tetragonal NbAu3 (No. 123) was studied in mBEEF, where its formation energy equals -0.18 eV/atom.
orthorhombic Tl3In2P3S3 (No. 25) was studied in MS1, where its formation energy equals -0.09 eV/atom.
trigonal ordered In0.5Ga0.5As0.25Sb0.75 (No. 156) was studied in DFT-r2SCAN, where its formation energy equals -0.20 eV/atom.
tetragonal ordered Rb2Se0.5Te0.5 (No. 123) was studied in DFT-PBEsol, where its formation energy equals -1.01 eV/atom.
Within DFT-PBEsol, rhombohedral MgSnSbBi (No. 160) is found to have a formation energy of 0.03 eV/atom.
Within PET-MAD-S 1.6 (machine-learned potential), monoclinic Cs2KSc3Te6 (No. 12) is found to have a formation energy of -1.50 eV/atom.
LiSr2NS (P4/mmm) was studied in TPSS, where its formation energy equals -1.17 eV/atom.
rhombohedral Cs2Rb2CdP2 (No. 166) was studied in DFT-r2SCAN, where its formation energy equals -0.45 eV/atom.
Within r2SCAN+SOC, Sr3Hf3Sb2P4 (P-1) (remark: doubtful: it includes the strain energy of another functional's geometry) is found to have a formation energy of -1.20 eV/atom.
Within DFT-PBEsol, orthorhombic Zr2PtPd (No. 65) is found to have a formation energy of -0.78 eV/atom.
hexagonal AgHfZn4 (No. 191) was studied in DFT (LDA), where its formation energy equals -0.17 eV/atom.
Within DFT-r2SCAN, WMoSi2C4 (P3m1) is found to have a formation energy of 0.12 eV/atom.
cubic MgHfPtPd (No. 216) was studied in DFT-r2SCAN, where its formation energy equals -0.92 eV/atom.
Within DFT-r2SCAN, trigonal Sc2AuGa3 (No. 156) is found to have a formation energy of -0.75 eV/atom.
Within DFT (LDA), monoclinic ordered RbGaSe0.5Te1.5 (No. 5) is found to have a formation energy of -0.71 eV/atom.
Cs2SnP2 (Ibam) was studied in DFT-r2SCAN, where its formation energy equals -0.52 eV/atom.
trigonal Ru3P2 (No. 164) was studied in rSCAN (remark: doubtful: it includes the strain energy of another functional's geometry), where its formation energy equals -0.55 eV/atom.
Within PET-OMAD-S (machine-learned potential), orthorhombic ordered LaGe0.5Si0.5 (No. 38) is found to have a formation energy of -0.82 eV/atom.
Within DFT-r2SCAN, orthorhombic CaPdO3 (No. 63) is found to have a formation energy of -1.72 eV/atom.
Within DFT-PBEsol, Hf3TaRh2 (P4/mmm) is found to have a formation energy of -0.56 eV/atom.
Within r2SCAN-L, rhombohedral Mn2FeMoO6 (No. 146) (remark: doubtful: it includes the strain energy of another functional's geometry) is found to have a formation energy of -1.76 eV/atom.
trigonal HfNbSe2Te2 (No. 164) was studied in DFT-HSE06 (remark: doubtful: it includes the strain energy of another functional's geometry), where its formation energy equals -1.02 eV/atom.
Within AM05, trigonal Mg3RhCu2 (No. 164) is found to have a formation energy of -0.17 eV/atom.
orthorhombic ScHfB4 (No. 71) was studied in DFT-r2SCAN, where its formation energy equals -1.01 eV/atom.